- MoSi2 (molybdenum silicide) (I4/mmm, no. 139), point defect Pt_Mo: r2SCAN + defect scattering theory (remark: not checked against measurements; only the initial slope, as a whole at.% may add far less; may not be converged with the cell's size) direction-averaged residual resistivity per atomic percent in the dilute limit 169 μΩ cm per at.%, dilute-limit defect resistivity per at.% for current along a 196 μΩ cm per at.%, c-axis residual resistivity per atomic percent in the dilute limit 115 μΩ cm per at.%
- amorphous mixed oxide of indium, gallium and zinc in the atomic proportions 2:1:1, O atom (bonded to 2 In and 1 Ga; 2.77 Å from the defect) at interstitial H (charge -1; as H on metal; nearest metals Zn at 1.7 Å, Zn at 1.7 Å, In at 2.5 Å, Ga at 3.0 Å and Zn at 3.2 Å): LAK on r2SCAN geometries (remark: such values missed their lab check; a learned potential made the glass; usually not the lowest form at this charge) nuclear quadrupole coupling constant C_Q of ¹⁷O 4.83 MHz
- gas-phase electron-impact dissociative ionization e + ReO2(NH2) → ReO2⁺ + NH2 + 2e: r2SCAN-D4//ωB97X-D3(BJ) (remark: not checked against measurements; a ground state's spin is unsure) thermodynamic energy threshold E_thr at 0 K 13.76 eV
- SiH2(NMe2)2 adsorbed on hydroxylated anatase TiO2(001), with 4.7 terminal OH per nm², molecular adsorption, coverage 0.78 nm⁻²: rev-vdW-DF2//r2SCAN+rVV10 (remark: not checked against measurements; the real surface's reconstruction is left out) E_ads (negative for stable adsorption) -1.01 eV
- amorphous In-Ga-Zn oxide (In:Ga:Zn = 1:3:2), O atom (neighbours Ga at 1.82 Å (which has 3 O), Ga at 1.83 Å (4 O); 2.67 Å from the defect) at an O vacancy (charge +1; the missing O was bonded to 2 Ga and 1 Zn; nearest metals Ga at 1.6 Å, Ga at 1.9 Å, Zn at 2.1 Å, Zn at 3.8 Å and Ga at 3.8 Å): r2SCAN meta-GGA (remark: a learned potential made the glass; this form is never the stable one in HSE06) s contribution to the local spin moment in the PAW sphere 0.005 electrons, p contribution to the atom's net spin in its projector augmented-wave (PAW) sphere 0.077 electrons
- amorphous mixed oxide of indium, gallium and zinc in the atomic proportions 2:2:1, Ga atom (bonded to 6 O; 3.81 Å from the defect) at interstitial H (charge -1; as H on metal; nearest metals Ga at 1.7 Å, Zn at 1.8 Å, Zn at 2.7 Å, Ga at 3.0 Å and Ga at 3.1 Å): r2SCAN meta-GGA (remark: not checked against measurements; a learned potential made the glass; usually not the lowest form at this charge; without the cell's charged background, about 0.2 eV higher per unit of positive charge; with the core hole its sign may differ) initial-state ΔBE(Ga 1s) vs. the Ga mean in the defect-free film -0.64 eV, Ga 1s BE shift (initial state only, same atom, defective minus pristine) -0.29 eV
- amorphous In-Ga-Zn oxide (In:Ga:Zn = 4:2:3), O atom (bonded to 2 In and 2 Zn; 3.68 Å from the defect) at interstitial H (charge -1; as a hydroxyl; nearest metals Zn at 2.3 Å, Ga at 2.5 Å, Zn at 2.6 Å, In at 2.8 Å and Zn at 2.9 Å): r2SCAN meta-GGA (remark: not checked against measurements; a learned potential made the glass; it may ionize in a larger cell; metals trap two of the electrons, and in HSE06 such forms are almost never as stable as charge +1; includes a lasting rearrangement of the glass; without the cell's charged background, about 0.2 eV higher per unit of positive charge; with the core hole its sign may differ) initial-state ΔBE(O 1s) vs. the O mean in the defect-free film -0.25 eV, O 1s BE shift (initial state only, same atom, defective minus pristine) -0.19 eV
- hydrogen-terminated silicon (111) surface with a single hydrogen atom on every outermost silicon atom, ordered monolayer of the alkyne C6H10 (Si-H* + R-C≡CH → Si-CH=CHR*, R = butyl), packing density 3.91 molecules/nm², 2 per supercell: rev-vdW-DF2 number of gauche defects in the tails 0 per cell, mean number of surface anchoring bonds 1 per molecule, average adsorbate–substrate bond length d(C–Si) 1.88 Å
- Sn_1 on Mo(110), not reacted with the substrate: GGA-PBEsol (remark: the same calculation in r2SCAN+rVV10 missed its lab check; the program warned about an electronic state) binding energy relative to the free atom (positive = bound) 4.72 eV
- gas-phase dissociation BEtCl⁻ → BCl + C2H5⁻: ωB97M-V//ωB97X-D3(BJ) (remark: not checked against measurements) reaction energy for dissociation at 0 K 3.54 eV
- excess Rh atom in non-crystalline Ru80P20, starting positions at the largest voids, after relaxation, mean over sites: r2SCAN meta-GGA (remark: a learned potential made the glass) QTAIM charge of Rh at the saddle point of the hop with the smallest migration barrier -0.17 e, Bader volume of Rh at the transition state of the easiest hop 14.2 Å³, on-site magnetic moment of rhodium at the saddle point of the lowest-activation-energy hop 0.0 Bohr magnetons, nearest-neighbor distance of Rh at the saddle point of the lowest-barrier hop 2.32 Å
- reaction Sc(MeCp)2* → Sc(MeCp)* + (MeCp)* on Al/Sc-terminated Al3Sc(111): rev-vdW-DF2 (remark: DFT didn't follow the whole path) Sc–C distance in the transition state, breaking bond 4.23 Å, modulus of the imaginary harmonic frequency of the transition structure on a rigid slab 43 cm-1, net QTAIM charge on the adsorbate in the transition state 0.16 e, change in forward activation energy on including zero-point energy 0.00 eV
- diamond (C), N_C–Si_C, charge +1, atom: C with 3 C at 1.52 to 1.55 Å and 1 N at 1.54 Å, 1.5 Å from the defect: PBEsol ΔSCF on r2SCAN geometries (remark: such values missed their lab check) ΔBE(C 1s) vs. defect-free bulk 2.19 eV
- the reaction PF2O* → PF2* + O* on Ru(0001): RPBE//rev-vdW-DF2 (remark: not checked against measurements) surface reaction energy ΔE, each adsorbate in its own cell -0.23 eV
- free pair of neutral nickel and zirconium atoms, lowest-energy electronic solution found, vs. two non-interacting atoms: scalar-relativistic LDA (remark: not checked against measurements) interaction energy at a separation of 0.6 Å 988.0 eV, interaction energy at a separation of 0.7 Å 533.0 eV, interaction energy at a separation of 0.8 Å 295.2 eV, interaction energy at a separation of 0.9 Å 169.8 eV, interaction energy at a separation of 1 Å 99.98 eV, interaction energy at a separation of 1.1 Å 58.79 eV
- a free-standing (110) film of 8 cation layers cut from monoclinic (P21/c) ZrO2, 2×1 cell, bare: r2SCAN+rVV10 (remark: not checked against measurements) average Bader charge on the cations of cation plane 1, counting inwards from the surface (mean of the two sides) 2.59 e, average Bader charge on the cations of cation plane 2, counting inwards from the surface (mean of the two sides) 2.65 e, average Bader charge on the cations of cation plane 3, counting inwards from the surface (mean of the two sides) 2.67 e, average Bader charge on the cations of cation plane 4, counting inwards from the surface (mean of the two sides) 2.67 e
- gas-phase reaction V(NMe2)4 → V(NMe2)3 + NMe2: ωB97M(2)//PBE0-D3(BJ) (remark: not checked against measurements) BDE at 298 K 318.4 kJ/mol
- aqueous half-reaction [MoOF5(OH)]²⁻ + e⁻ ⇌ [MoOF5(OH)]³⁻: r2SCAN-D4/SMD//B3LYP-D4 with no outer waters and a literature proton hydration energy (remark: the same calculation in ωB97M-V/SMD missed its lab check; the method's mean absolute error on like measurements is 0.26 V) standard half-cell reduction potential versus SHE -1.49 V
- AlN(10-10), with one NH2 on each top Al and one H on each top N, band of the symmetric N-H stretch of NH2 bonded to Al and Hf (one mode per cell) at the reacting site after the step N-H* + HfCl4 → N-HfCl3* + HCl, 0.9 nm² cell: rev-vdW-DF2 (remark: the product may have lower forms) average bond length for the stretching mode 1.030 Å
- F_O in amorphous Ga-Zn oxide (Ga:Zn = 1:1), at an O site with original Ga–O bond lengths of 1.88, 1.88 and 1.97 Å: HSE06 hybrid DFT (remark: a learned potential made the glass; not checked against measurements; one site in one model) E_c − ε(+/−) -0.07 eV
- Mo substituting for Si at the tetragonal MoSi2(110)/N-terminated WC-type TaN(0001) coincidence interface, substituting on the most open Si site, one antisite atom per 0.71 nm², matched at 4:9 surface cells, rotated by 0.1°, TaN strained by 2.8% and 2.5%: r2SCAN meta-GGA (remark: not checked against measurements; an idealized interface, with no sites tried inside the TaN; the antisite atom relaxes over 1 Å off that site) solute segregation energy, referenced to a substitutional site in bulk MoSi2 (negative values favour segregation) -2.62 eV
- glassy Ga2O3, Ga atom (neighbours O at 1.91, 1.92, 1.99 and 2.16 Å; nearest metal Ga at 2.98 Å; 2.01 Å from the defect) with the most spin in its sphere at an O vacancy holding one H (charge 0; as H on metal; the missing O was bonded to 3 Ga; nearest metals Ga at 1.9 Å, Ga at 2.0 Å, Ga at 2.4 Å, Ga at 3.4 Å and Ga at 3.6 Å): r2SCAN meta-GGA (remark: a learned potential made the glass; it may ionize in a larger cell; this form is never the stable one in HSE06) s contribution to the local spin moment in the PAW sphere 0.207 electrons, p contribution to the atom's net spin in its projector augmented-wave (PAW) sphere 0.078 electrons, d-orbital spin population in the atom's PAW sphere 0.002 electrons
- Si-N bond scission by aqueous HF in Si(NH2)3-NHSiH3 (a model cluster for Si3N4), 3 additional explicit H₂O, etchant at 1 mol L⁻¹, associative reaction path: ωB97M-V/SMD//B3LYP-D4 (remark: this method missed its lab check) electronic energy of the reactant complex relative to the isolated reactants -64.2 kJ/mol, relative electronic energy of TS1 (Si–F bond forming, separated reactants = 0) -58.9 kJ/mol, electronic energy of formation of the first intermediate (adduct) from the isolated reactants -117.5 kJ/mol, TS2 electronic energy (H transfer, vs. free reactants) -55.9 kJ/mol, electronic energy of the second reaction intermediate (adduct) measured from the reactants at infinite separation -57.1 kJ/mol, ΔE(TS3, H transfer) relative to isolated reactants -49.7 kJ/mol
- H2Se adsorbed on bare α-Al2O3(0001), coverage 0.73 per nm², reacted: split into SeH (on Al) and H (on O), 1 Se-H bond opened: ωB97M-V//r2SCAN+rVV10 (remark: not checked against measurements; other products may be lower) reactive adsorption energy from the gas (negative if exothermic) -1.65 eV